Simulation summary

At the B3LYP-D4/C-PCM level, TS2 for aqueous Ga–P hydrolysis of Ga(OH)$_2$(H$_2$O)-PH$_2$ (GaP cluster model) by H2O (no further explicit waters, etchant at 1 mol/L, hydrolysis; at this point: Ga-P breaks) shows a Ga-P bond distance (bond to the leaving group) of 3.103 angstrom and a magnitude of the imaginary frequency ν‡ of 41 cm^-1. According to r2SCAN+rVV10 on r2SCAN geometries, one impact of a neutral 35 eV Ar atom on rearranged form of amorphous SiO2 with F (incident along the normal, on a line that passes 0.56 Å from F 1.4 Å below the top and 0.92 Å from Si 2.3 Å below the top, slab at 0 K, at the moment of the greatest force on the projectile) (remark: not checked against measurements; one trajectory, not a mean; a learned potential made the glass) has an E$_{pot}$ − E$_{pot}$(slab at rest, projectile at ∞) of 11.51 eV. According to scalar-relativistic r2SCAN, a pair of neutral B and F atoms in vacuum (lowest unrestricted SCF solution located) has a number of spin-up minus spin-down electrons with the atoms 0.05 Å apart of 2, a number of spin-up minus spin-down electrons with the atoms 0.07 Å apart of 0.00, a number of spin-up minus spin-down electrons with the atoms 0.1 Å apart of 0.00, a number of spin-up minus spin-down electrons with the atoms 0.125 Å apart of 0.00, a number of spin-up minus spin-down electrons with the atoms 0.15 Å apart of 0.00 and a number of spin-up minus spin-down electrons with the atoms 0.2 Å apart of 0.00. At the PBEsol ΔSCF on r2SCAN+rVV10 geometries level, a Si atom (in Cl5Si2; bonded to 3 Cl and Si) of reacted Si2Cl6 (split into Cl5Si2 (on O and Zn) and Cl (on Ga)) on bare a-InGaZnO$_4$ (adsorbed at a surface density of 0.86 × 10¹⁴ per cm²) (remark: its lab check passed, but had no case like this; one small patch, and a learned potential made the glass; other products may be lower) shows a Si 2p3/2 core-electron binding energy (CEBE) from the adsorbate-free substrate's vacuum level on a scale anchored to one measured line of 108.65 eV. At the rev-vdW-DF2//r2SCAN+rVV10 level, the reaction HfBr2* + 2 F* → Hf vacancy + HfF2Br2(g) at a top Hf atom (originally bonded to 6 F) on glassy HfF$_4$ (periodic surface cell, 1.39 nm² in area) (remark: not checked against measurements; one site of one small amorphous model) shows a desorption energy of the etching product of 2.15 eV. At the PBE0-D3(BJ) level, the gas-phase reaction HfI4 + NH3 → HfI3(NH2) + HI (remark: not checked against measurements; the saddle lies below the separated products; the barrier from the reactants' complex may be much higher) shows a ΔH‡ (298 K), one step, relative to separated reactants of 58.8 kJ mol⁻¹ and an activation entropy at 298 K and 1 bar for a single step, relative to separated reactants of -127 J/(mol K). According to RPBE + Boltzmann transport, AlB2-type ScB$_2$ (remark: the same calculation in r2SCAN missed its lab check) has an electron-phonon resistivity at 673 K along [100] of 26.1 μΩ-cm, a ρ$_{ph}$ along the c axis at 673 K of 30.2 μΩ-cm and a ρ$_{ph}$,avg at 673 K (average over directions) of 27.3 μΩ-cm. According to r2SCAN+rVV10//rev-vdW-DF2, the reaction 2 Co(iPr-dad)2(g) + SiCl4(g) → Co2Si(s) + 4 CH3CN(g) + 2 C2H4(g) + 10 C2H2(g) + 4 H2(g) + 4 HCl(g) + 4 NH3(g) (iPr-dad: 1,4-diisopropyl-1,4-diazabutadiene) (remark: this method missed its lab check, putting depositions too far uphill) has an electronic reaction energy ΔE$_r$ of 36.04 eV, a reaction free energy at 200 °C with each gas at 1 bar of 14.39 eV, a reaction free energy at 300 °C with each gas at 1 bar of 10.49 eV and a reaction free energy at 400 °C with each gas at 1 bar of 6.57 eV. At the rev-vdW-DF2 level, atomic chlorine on the cobalt (0001) surface with all fcc hollow sites occupied by hydrogen (adsorbate surface density 1.19 × 10¹⁸ m⁻²) shows a shortest interfacial Cl-Co bond, adsorbate Cl to substrate Co of 2.38 angstrom. At the B2GP-PLYP-D3(BJ)//ωB97X-D3(BJ) level, the gas-phase dissociative ionization e⁻ + PhCF3 → C7H4F3⁺ (SMILES FC(F)(F)c1[c]cccc1) + H + 2 e⁻ (parent molecule: trifluoromethylbenzene) (remark: this method's mean absolute error is over its lab check's limit) shows a thermodynamic threshold energy at 0 K of 13.56 eV. At the r2SCAN+rVV10 level, Ta/Ti(0001) (single adatom) (adsorbed without reacting with the surface) (remark: this method missed its lab check; the slab's magnetism may be an artefact) shows a binding energy relative to the free atom (positive = bound) of 5.95 eV. According to r2SCAN+rVV10, SF$_6$ on the bare Y$_2$O$_3$(111) surface, bixbyite structure (molecular adsorption, coverage 0.52 nm⁻²) (remark: at best metastable, as a reacted form is lower in r2SCAN+rVV10) has a surface distortion energy of 0.01 eV, a distortion energy of the adsorbate, E$_{dist}$,ads of 0.03 eV, an adsorbate-surface interaction energy relative to the deformed fragments of -0.53 eV and an E$_{ads}$,nl (nonlocal dispersion part of the adsorption energy) of -0.26 eV.